Calculated properties

Ga1 N2 Ti4 Zn1 (space group P-6m2, hexagonal) was studied in DFT (r2SCAN), where its nearest-neighbour Ti–N distance equals 2.07 Å, its nearest-neighbour Ti–Ga distance equals 2.77 Å and its nearest-neighbour Ti–Zn distance equals 2.80 Å.

Fe1 La1 P1 (space group P4/nmm, tetragonal) was studied in r2SCAN+rVV10, where its CIELAB lightness L* equals 75, its a* equals -2, its b* value equals 6 and its C* value in CIELAB color space equals 7.

As1 Cd1 P1 Sn1 (space group Cc, monoclinic) was studied in r2SCAN+rVV10, where its bulk/shear modulus ratio equals 2.22, its longitudinal sound velocity equals 4.36 km s⁻¹, its sound velocity vT (shear mode) equals 2.31 km s⁻¹, its Debye-averaged speed of sound equals 2.58 km s⁻¹, its Debye temperature equals 258 K and its minimum lattice thermal conductivity equals 0.56 W m-1 K-1.

Pb3SnSe4 (space group P4/mmm) was studied in r2SCAN+rVV10, where its imaginary dielectric function ε2 (interband only) at 0.5 eV equals 2.7, its imaginary dielectric function ε2 (interband only) at 0.75 eV equals 3.5, its imaginary dielectric function ε2 (interband only) at 1 eV equals 4.9, its imaginary dielectric function ε2 (interband only) at 1.25 eV equals 7.1, its imaginary dielectric function ε2 (interband only) at 1.5 eV equals 11 and its imaginary dielectric function ε2 (interband only) at 2 eV equals 19.

Within DFT (r2SCAN), Fe2 Ni7 (space group P-62m, hexagonal) is found to have an imaginary dielectric function ε2 (interband only) at 0.5 eV of 59, an imaginary dielectric function ε2 (interband only) at 0.75 eV of 44, an imaginary dielectric function ε2 (interband only) at 1 eV of 35, an imaginary dielectric function ε2 (interband only) at 1.25 eV of 40, an imaginary dielectric function ε2 (interband only) at 1.5 eV of 36 and an imaginary dielectric function ε2 (interband only) at 2 eV of 27.

Within DFT (r2SCAN), Ga1 La1 Mg2 N1 (space group Cmcm, orthorhombic) is found to have a V/N of 19.1 A^3/atom.

Within DFT (r2SCAN), Ca3Y2Sb3O14 (space group C2/m) is found to have a G-modulus of 83.6 GPa, an E of 211 GPa, a negative ratio of transverse to axial strain of 0.26, a mass density of 5.13 g/cm^3, a bulk modulus of elasticity of 143 GPa and a universal anisotropy of 0.23.

Within DFT (r2SCAN), Al6 Co1 Ge2 (space group P-62m, hexagonal) is found to have a calculated band gap of 0.00 eV.